DFT results

With r2SCAN meta-GGA, we obtain for Ir on C's site in C [Fd-3m] a minimum Ir–C interatomic distance in charge state +1 of 1.82 Å, an Ir off-site displacement, q = +1 of 0.01 Å, a minimum Ir–C interatomic distance in charge state 0 of 1.82 Å, an Ir off-site displacement, q = 0 of 0.09 Å, a minimum Ir–C interatomic distance in charge state -1 of 1.82 Å and an Ir off-site displacement, q = -1 of 0.25 Å.